At the r2SCAN + spin-orbit coupling level, holes in Na2O12P4Sr [#125] shows a thermoelectric power at 600 K and a carrier density of 1e+18 cm⁻³ of 693 μV K⁻¹, a thermoelectric power at 600 K and a carrier density of 1e+19 cm⁻³ of 494 μV K⁻¹, a thermoelectric power at 600 K and a carrier density of 1e+20 cm⁻³ of 299 μV K⁻¹ and a thermoelectric power at 600 K and a carrier density of 1e+21 cm⁻³ of 124 μV K⁻¹.
According to r2SCAN + spin-orbit coupling, holes in BiO4Te [#9] has a thermoelectric power at 600 K and a carrier density of 1e+18 cm⁻³ of 750 μV K⁻¹, a thermoelectric power at 600 K and a carrier density of 1e+19 cm⁻³ of 552 μV K⁻¹, a thermoelectric power at 600 K and a carrier density of 1e+20 cm⁻³ of 354 μV K⁻¹ and a thermoelectric power at 600 K and a carrier density of 1e+21 cm⁻³ of 159 μV K⁻¹.
According to HSE06 + spin-orbit coupling, electron carriers in As2SSe2 [#160] has a thermoelectric power at 600 K and a carrier density of 1e+18 cm⁻³ of -536 μV K⁻¹, a thermoelectric power at 600 K and a carrier density of 1e+19 cm⁻³ of -345 μV K⁻¹, a thermoelectric power at 600 K and a carrier density of 1e+20 cm⁻³ of -181 μV K⁻¹ and a thermoelectric power at 600 K and a carrier density of 1e+21 cm⁻³ of -104 μV K⁻¹.
At the HSE06 + spin-orbit coupling level, holes in Pb2O(SeO4) [C2/m] shows a thermoelectric power at 600 K and a carrier density of 1e+18 cm⁻³ of 699 μV K⁻¹, a thermoelectric power at 600 K and a carrier density of 1e+19 cm⁻³ of 501 μV K⁻¹, a thermoelectric power at 600 K and a carrier density of 1e+20 cm⁻³ of 304 μV K⁻¹ and a thermoelectric power at 600 K and a carrier density of 1e+21 cm⁻³ of 125 μV K⁻¹.